HSE06 (partly with r2SCAN force constants) + T-matrix and Boltzmann transport run on diamond cubic silicon, Be at a substitutional site, N_defect = 1e20 cm^-3, charge state -2, free-carrier scattering omitted (remark: the same calculation in r2SCAN missed its lab check on dopants that give free carriers) finished: lattice thermal conductivity κL at 300 K in the mass-only approximation for defect scattering = 150 W/m-K, LTC at 300 K with the defect modelled solely by changes in interatomic force constants = 142 W/m-K
r2SCAN ΔSCF on r2SCAN+rVV10 geometries run on pristine W(110), O atom (in MoO2; bonded to Mo, and to 3 W of the surface; one of 2 alike) of the adsorbed product of the step MoO2Cl* → MoO2* + Cl* (earlier: MoO2Cl2 dissociates at its bond to Cl), adsorbed at an areal density of 0.88/nm² (remark: its lab check passed, but had no case like this; the product may have lower forms) finished: O 1s core-level binding energy relative to EF (calibrated against one experimental peak) = 530.86 eV
PBE0-D3(BJ)/SMD//B3LYP-D4 run on the aqueous oxidation of the Si-Sn bond of SiF3-SnH3 (a cluster model of SiGeSn) by HO2⁻, 3 further explicit waters, etchant at 1 mol/L, multistep oxidation (remark: this method missed its lab check; in ωB97M-V/SMD it lies below a neighboring minimum, so is no barrier from that side) finished: relative Gibbs energy of TS4 (hydrogen transfer, 25 °C, separated reactants taken as zero) = -49.1 kJ/mol
rev-vdW-DF2 run on N2 adsorbed on Ru(0001) in the presence of 1.3 preadsorbed ethylbenzene molecules per nm², 1.59 nm² cell, PhEt: ethylbenzene finished: net Bader charge of the adsorbate = -0.32 e, work function shift upon adsorption = 0.10 eV, highest adsorbate normal-mode frequency (harmonic approximation) = 2078 cm⁻¹